First-principles data

- Rh2O3(II)-type indium sesquioxide: PBE (remark: doubtful) mean high-frequency relative permittivity 5.746, isotropically averaged refractive index n(λ → ∞) 2.397 [experiment: In2O3 (Ia-3): electronic permittivity = 4.5, refractive index = 1.95 (at 1250 nm)]
- w-boron nitride [P63mc], under uniaxial strain of +2% in the [11-20] direction: PBE mean high-frequency relative permittivity 4.615 [experiment: unstrained BN (cubic, F-43m): electronic permittivity = 4.5 (300 K)]
- MgBr2 (magnesium dibromide) [P42/mnm]: r²SCAN mean high-frequency relative permittivity 3.332